| crystal | space group | case | theory | surface energy [J/m2] |
|---|---|---|---|---|
| Ca12Ga8Al3Si12AsN36 | P1 | (010) surface | r²SCAN | 1.33 |